Formula, Symmetry, Theory, Result, measured
Ca6Zn2In, P-62m, r2SCAN+rVV10, theoretical density 2.91 g/cc; ΔE vs. competing phases 39 meV atom⁻¹; cohesive energy per atom 2.38 eV per atom; DOS(EF) 0.48 per eV per atom, -
G-phase MnAl12, -, r2SCAN, theoretical density 3.04 g/cc; ΔE vs. competing phases 3 meV atom⁻¹; cohesive energy per atom 3.64 eV per atom; DOS(EF) 0.28 per eV per atom, -
BaMgGe, P4/nmm, r2SCAN+rVV10, theoretical density 4.58 g/cc; ΔE vs. competing phases -103 meV atom⁻¹; cohesive energy per atom 3.36 eV per atom; DOS(EF) 0.08 per eV per atom, "density = 4.56 g/cm³ (anti-PbFCl type, from cell volume, X-ray)"
LaAgOSe, P4/nmm, r2SCAN, theoretical density 7.07 g/cc; ΔE vs. competing phases -45 meV atom⁻¹; cohesive energy per atom 5.26 eV per atom, -
kappa-alumina, -, r2SCAN, theoretical density 3.77 g/cc; ΔE vs. competing phases 25 meV atom⁻¹; cohesive energy per atom 6.42 eV per atom, "density = 3.72 g/cm³ (κ); Al2O3 (hexagonal, R-3c): cohesive energy = 6.342 eV per atom (0 K)"
Ti5NbC5, Cm, r2SCAN, theoretical density 5.24 g/cc; ΔE vs. competing phases -18 meV atom⁻¹; cohesive energy per atom 7.12 eV per atom; DOS(EF) 0.31 per eV per atom, -
Sc3Mg2Tc, P-3m1, r2SCAN, theoretical density 3.83 g/cc; ΔE vs. competing phases 88 meV atom⁻¹; cohesive energy per atom 3.70 eV per atom; DOS(EF) 0.72 per eV per atom, -
thenardite (sodium sulfate), Fddd, r2SCAN, theoretical density 2.72 g/cc; ΔE vs. competing phases -145 meV atom⁻¹; cohesive energy per atom 4.31 eV per atom, "density = 2.698 g/cm³ (given as specific gravity), cohesive energy = 2877.2 kJ/mol (298 K)"
Mn2Ti3O8, C2/m, r2SCAN+U, theoretical density 4.29 g/cc; ΔE vs. competing phases 35 meV atom⁻¹, -
MgBeTe2, I-42d, r2SCAN, theoretical density 4.31 g/cc; ΔE vs. competing phases 38 meV atom⁻¹; cohesive energy per atom 3.24 eV per atom, -
ditungsten carbide, Pbcn, r2SCAN, theoretical density 16.89 g/cc; ΔE vs. competing phases 110 meV atom⁻¹; cohesive energy per atom 7.86 eV per atom; DOS(EF) 0.45 per eV per atom, W2C (hexagonal): cohesive energy = 8.44 eV per atom (atomization energy from thermochemical data at 298 K); W2C (phase not stated): density = 17.15 g/cm³ (given as specific gravity)
Ta2Ru, I4/mmm, PBEsol, theoretical density 15.82 g/cc; ΔE vs. competing phases 18 meV atom⁻¹; DOS(EF) 0.97 per eV per atom, -
magnesium tetraboride, Pnma, r2SCAN, theoretical density 2.53 g/cc; ΔE vs. competing phases -7 meV atom⁻¹; cohesive energy per atom 5.47 eV per atom, density = 2.495 g/cm³ (pycnometry)
MgTa4VO12, P1, r2SCAN+U, theoretical density 7.58 g/cc; ΔE vs. competing phases 65 meV atom⁻¹, -
V2Mn3Ga, Cmmm, r2SCAN, theoretical density 6.80 g/cc; ΔE vs. competing phases 3 meV atom⁻¹; cohesive energy per atom 3.93 eV per atom; DOS(EF) 0.40 per eV per atom, -
V6AlGe, P4/mmm, r2SCAN, theoretical density 6.05 g/cc; ΔE vs. competing phases 59 meV atom⁻¹; cohesive energy per atom 4.71 eV per atom; DOS(EF) 0.70 per eV per atom, -
MgAg2Sn, Fm-3m, r2SCAN, theoretical density 7.65 g/cc; ΔE vs. competing phases 93 meV atom⁻¹; cohesive energy per atom 2.71 eV per atom; DOS(EF) 0.31 per eV per atom, -
Ni2MnGa, I4/mmm, r2SCAN+rVV10, theoretical density 8.48 g/cc; ΔE vs. competing phases -39 meV atom⁻¹; cohesive energy per atom 4.48 eV per atom; DOS(EF) 0.35 per eV per atom, "Ni2MnGa (L21, Fm-3m): density = 8.13 g/cm³ (293 K, X-ray density from cell 5.827 A, X-ray diffraction)"
FeB-type zirconium monogermanide, -, r2SCAN+rVV10, theoretical density 7.30 g/cc; ΔE vs. competing phases -29 meV atom⁻¹; cohesive energy per atom 5.93 eV per atom; DOS(EF) 0.17 per eV per atom, -
YAlSe3, R3m, r2SCAN+rVV10, theoretical density 4.44 g/cc; ΔE vs. competing phases 62 meV atom⁻¹; cohesive energy per atom 4.77 eV per atom, -
Ca2CuFeO3Se, P4/nmm, r2SCAN, theoretical density 4.81 g/cc; ΔE vs. competing phases 11 meV atom⁻¹; cohesive energy per atom 5.05 eV per atom, -
Mn5B3, I4/mcm, r2SCAN, theoretical density 7.00 g/cc; ΔE vs. competing phases 42 meV atom⁻¹; cohesive energy per atom 4.65 eV per atom; DOS(EF) 0.39 per eV per atom, -
tetragonal lead titanate, P4mm, r2SCAN, theoretical density 7.60 g/cc; ΔE vs. competing phases -27 meV atom⁻¹; cohesive energy per atom 5.75 eV per atom, density = 7.9 g/cm³ (single crystal)
Li4Cr5Ti3O16, P2/m, r2SCAN+U, theoretical density 4.00 g/cc; ΔE vs. competing phases 9 meV atom⁻¹, -